DFT results

Task: estimate the r²SCAN result for LiTl2AlF6 [Fm-3m] (remark: doubtful).
Answer: directional harmonic mean hole mass ⟨1/mh*⟩⁻¹ 1.087 m₀

Q: What does r²SCAN give for Cu2GeS2Te [Imm2, #44]?
A: The directional harmonic mean hole mass ⟨1/mh*⟩⁻¹ is 0.240 m₀.